Simulation summary

In2STe2 (P2/m); r²SCAN+D3(BJ); enthalpy of formation -0.48 eV per atom
TaW7 (Cmmm); PET-MAD-S 1.6 (machine-learned potential); enthalpy of formation -0.04 eV per atom
CrTi5ZrN7 (R3m); SevenNet-l3i5 (machine-learned potential); enthalpy of formation -1.53 eV per atom
ZrPt2S6 (C2/m); LDA (remark: doubtful: it includes the strain energy of another functional's geometry); enthalpy of formation -0.86 eV per atom
HgZn4Se2Te3 (R3m); MACE-MPA-0+D3(BJ) (machine-learned potential); enthalpy of formation -0.39 eV per atom
As2OS2 (C2/m); OFR2 (remark: doubtful: it includes the strain energy of another functional's geometry); enthalpy of formation -0.43 eV per atom
Ba2Ag2HfS5 (C2/m); HSE; enthalpy of formation -1.52 eV per atom
Y2Au2In (P4/mbm); WC (remark: doubtful: it includes the strain energy of another functional's geometry); enthalpy of formation -0.88 eV per atom
Pb2Cd2SSe3 (R3m); MACE-MPA-0 (machine-learned potential); enthalpy of formation -0.49 eV per atom
LaC2 (Fm-3m); r²SCAN; enthalpy of formation 1.83 eV per atom [measured: LaC2 (I4/mmm): formation enthalpy = -17 kcal/mol (298 K)]
Sc4Sn3Ge (Pmm2); r²SCAN-L (remark: doubtful: it includes the strain energy of another functional's geometry); enthalpy of formation -0.62 eV per atom
CoPt2Al5 (I4/mmm); r²SCAN; enthalpy of formation -0.58 eV per atom
La2Ir4GaGe3 (P-4m2); r²SCAN; enthalpy of formation -0.86 eV per atom
TaMoCo6 (P-6m2); MACE-MPA-0 (machine-learned potential); enthalpy of formation -0.13 eV per atom
InPbTe2 (P4/mmm); GGA-PBEsol; enthalpy of formation -0.30 eV per atom
CaCuFeGe2 (I-4m2); vdW-DF-cx (remark: not the ground state; doubtful: it includes the strain energy of another functional's geometry); enthalpy of formation -0.36 eV per atom